N<sub>2</sub>TaTi (#141), Fe incorporated on the Ti sublattice, alloy with ordered site occupancies
functional: r²SCAN
Bader charge on Fe: 0.97 e
magnetic moment on the Fe atom: 2.88 μ_B
V<sub>rel</sub>: 1.3 Å3
d<sub>min</sub>(Fe-N): 2.07 Å

N<sub>3</sub>Nb<sub>4</sub> (#139), Fe hopping between interstitial positions
functional: r²SCAN
Bader charge of Fe in the lowest-energy configuration: -1.16 e
m_Fe, lowest-energy state: 0 μ_B
relaxation volume in the lowest-energy state: 11.1 Å3
shortest Fe–Nb interatomic distance in the most stable configuration: 2.20 Å

an extra Fe atom in hydrogenated amorphous silicon nitride (SiN:H) with 20% H, charge 0, mean over cells
functional: r²SCAN
remark: the glass is a bond-switching model
atoms-in-molecules charge of Fe at the migration TS: 1.05 e
total magnetic moment at the transition state of migration: 3.5 μ_B
nearest-neighbour distance of Fe at the migration saddle point: 1.82 Å
E<sub>strain</sub> of the glass (transition state of migration): 5.29 eV

(101) surface of α-cristobalite SiO<sub>2</sub> with a single-silanol density of 4.9 nm⁻², Fe atom (in C8H17FeN2; bonded to 2 N, and to 2 O of the surface) of the adsorbed product of the step O-H* + Fe(iPr-amd)2 → O-Fe(iPr-amd)* + HiPr-amd (iPr-amd = N,N'-diisopropylacetamidinato), adsorbate coverage of 0.61 per nm²
functional: r²SCAN on r²SCAN+rVV10 geometries
remark: the product may have lower forms; less sure, as electrons probably drifted into a level that the hole pulls down
final-state partial charge on Fe from Bader analysis, including the charge of the core hole: 1.39 e
on-site spin magnetic moment μ<sub>s</sub> of Fe (XPS final state, with core hole): 2.71 μ_B
Bader electrons gained by the adsorbate upon core-hole creation (overestimates the charge transfer): 0.27

Ni2Al3 (P-3m1), Fe migration by the vacancy mechanism, on Al's site, paired with a vacancy of Al
functional: r²SCAN
Bader charge of Fe in the lowest-energy configuration: 0.41 e
m_Fe, lowest-energy state: 3.16 μ_B
relaxation volume in the lowest-energy state: -5.1 Å3
shortest Fe–Ni interatomic distance in the most stable configuration: 2.41 Å
shortest Fe–Al interatomic distance in the most stable configuration: 2.85 Å

α-Al<sub>2</sub>O<sub>3</sub> (0001) (hydroxylated, bridging OH: 15.3 nm⁻²), Fe atom (in C4FeO4; bonded to 4 C, and to O of the surface) of the adsorbed product of the step Fe(CO)5 → Fe(CO)4* + CO, adsorbate coverage of 0.73 per nm²
functional: r²SCAN on r²SCAN+rVV10 geometries
remark: the product may have lower forms; less sure, as electrons probably drifted into a level that the hole pulls down
final-state partial charge on Fe from Bader analysis, including the charge of the core hole: 0.77 e
Bader electrons gained by the adsorbate upon core-hole creation (overestimates the charge transfer): 0.17